DFT results

(101)-oriented alpha-cristobalite SiO2 with 4.9 Q3 Si-OH surface sites per nm², band of the bend of OH bonded to Si (mixed with the Si-O stretch of OH bonded to Si; 3 modes per cell) at the reacting site after the step O-H* + HfBr4 → O-HfBr3* + HBr, 1.6 nm² cell | r2SCAN+rVV10 (remark: not checked against measurements; the product may have lower forms; less sure, as it couples to atoms that were held) | out-of-plane IR intensity per cell: 110 km/mol
amorphous Si3N4 with 4.3 F and 4.3 NH per nm², band of the Si-F stretch of F bonded to Si (the lower in wavenumber of 2 such; 4 modes per cell), 1.2 nm² cell | GGA-PBEsol (remark: not checked against measurements; one small patch, and a learned potential made the glass; less sure, as it couples to atoms that were held; rough, from few k-points) | IIR per cell (in-plane, x + y): 140 km/mol
Si(100)-(2×1), with one OH and one H on each dimer, and every OH on the same side of the row, band of the antisymmetric C-H stretch of CH3 bonded to N (the lower in wavenumber of 2 such; 4 modes per cell) at the reacting site after the step O-H* + Hf(NEtMe)4 → O-Hf(NEtMe)3* + HNEtMe, 1.2 nm² cell | r2SCAN+rVV10 (remark: not checked against measurements; this method's intensities are noisy on Si and Ge, and weak ones by twofold or more; the product may have lower forms) | out-of-plane IR intensity per cell: 26 km/mol
surface-hydroxylated α-Al2O3(0001) with bridge-bonded OH at an areal density of 15.3 nm⁻², band of the O-H stretch of OH bonded to two Al (the lower in wavenumber of 2 such; one mode per cell) at the reacting site after the step O-H* + O-HfCl3* → (O)2HfCl2* + HCl (earlier: HfCl4 binds at O-H and loses Cl as HCl), 1.4 nm² cell | GGA-PBEsol (remark: not checked against measurements; the product may have lower forms) | out-of-plane IR intensity per cell: 15 km/mol
H-saturated Ge(100)-2×1 (two H per dimer, one on each Ge), band of the Hf-N stretch of N bonded to two C and Hf (mixed with the rock of CH3 bonded to N; the lower in wavenumber of 2 such; one mode per cell) at the reacting site after the step Ge-H* + Hf(NEtMe)4 → Ge-Hf(NEtMe)3* + HNEtMe, 1.3 nm² cell | r2SCAN+rVV10 (remark: not checked against measurements; this method's intensities are noisy on Si and Ge, and weak ones by twofold or more; the product may have lower forms) | out-of-plane IR intensity per cell: 0.0 km/mol
(-111) facet of monoclinic HfO2 hydroxylated to 2.3 terminal and 2.3 bridging OH sites per nm², band of the antisymmetric Hf-O stretch of O bonded to three Hf (mixed with the skeletal bend at Hf bonded to Cl and six O; one mode per cell) at the reacting site before the step O-HfCl3* + H2O → O-HfCl2(OH)* + HCl (earlier: HfCl4 binds at O-H and loses Cl as HCl), 1.3 nm² cell | rev-vdW-DF2 (remark: not checked against measurements) | out-of-plane IR intensity per cell: 82 km/mol